Computed values

crystal, space group, system, functional, remark, result
GeBrI, C2/m, -, DFT-HSE06, -, calculated smallest direct gap 2.783 eV
KAg2BiCl6, #148, -, DFT-HSE06, -, calculated smallest direct gap 4.528 eV
LaIrCo2, #12, -, vdW-DF-cx, -, density of states within about 0.2 eV of the Fermi level 1.086 states/eV per atom; mean Fermi velocity 2.078 10⁵ m/s; spin polarisation near the Fermi level -69.18 %; largest spin moment on one atom 0.805 μB
ZrSiC2, #186, -, DFT-r2SCAN, -, density 4.444 g/cm³; mean distance to the nearest neighbour 1.954 Å; lattice constant a 3.374 Å; lattice constant c 10.87 Å; mean distance from the Zr site to its 4 nearest neighbours 2.144 Å
Cd3Hg2S4Te, #44, "(100) biaxial strain, ε = +3%", DFT-PBEsol, doubtful: it relaxed to a cell whose proportions differ from the given one's by over 8%, volume 27.5 Å³ per atom
VInF3, #221, -, WC, -, largest spin moment on one atom 2.162 μB
Ta2Nb2Pt, #8, "+3.6% strain along [010], no Poisson relaxation", DFT-r2SCAN, -, "density of states within about 0.2 eV of the Fermi level 0.779 states/eV per atom; energy relative to the unstrained cell 19.12 meV/atom; uniaxial stress, positive in tension 9.425 GPa"
CsBaBr3, #62, -, DFT-r2SCAN, -, lowest optical phonon at the zone centre (negative if imaginary) 18.19 cm⁻¹
Sn3NbGa2N2, #156, -, DFT-PBEsol, -, density of states within about 0.2 eV of the Fermi level 0.401 states/eV per atom
Pb2IrBiO6, #148, -, DFT-PBEsol, -, density of states within about 0.2 eV of the Fermi level 0.512 states/eV per atom; shear modulus (Hill average) 42.93 GPa; Young's modulus (Hill average) 114.8 GPa; Poisson's ratio (Hill average) 0.337; longitudinal speed of sound in a polycrystal 4.066 km/s; transverse speed of sound in a polycrystal 2.015 km/s
TaVSi2SbP, #99, -, HISS, -, density of states within about 0.4 eV of the Fermi level 0.152 states/eV per atom; energy of mixing from TaVSi2Sb2 and TaVSi2P2 in the P4mm structure 119.6 meV/atom
CsInCdBr6, #149, -, DFT-r2SCAN, -, electron effective mass 0.67 electron masses
Ba2LaTaO6, C2/m, -, DFT-PBEsol, -, formation energy -3.17 eV per atom
MoAlSb, #107, -, DFT-PBEsol, -, "elastic constant C33 311.7 GPa; elastic constant C44 139.3 GPa; Drude plasma energy (mean over directions) 1.501 eV; Drude plasma energy (in the basal plane) 1.464 eV; Drude plasma energy (along c) 1.573 eV; resistivity times mean free path, ρλ (mean over directions) 73.46 10⁻¹⁶ Ω m²"
ScNbO4, F-43m, -, DFT-PBEsol, doubtful, hole mass (harmonic mean over directions) 1.816 m_e
Mg2CuAgAl2, #12, -, HISS, -, volume 17.1 Å³ per atom